Simulation summary

crystal  space group  system  theory  distance between the Si-Si neighbours that the load stretches most (at 0% tensile strain) [Å]  distance between the Si-Si neighbours that the load stretches most (at 1% tensile strain) [Å]  distance between the Si-Si neighbours that the load stretches most (at 2.5% tensile strain) [Å]  distance between the Si-Si neighbours that the load stretches most (at 5% tensile strain) [Å]  distance between the Si-Si neighbours that the load stretches most (at 7.5% tensile strain) [Å]  distance between the Si-Si neighbours that the load stretches most (at 10% tensile strain) [Å]
silicon (Si)  No. 227  ordered substitutional alloy with Sn occupying 1/16 of the Si sites, neutral Si15Sn cell of symmetry F-43m, in tension along [111], other stresses relaxed  r2SCAN  2.389  2.406  2.433  2.484  2.540  2.606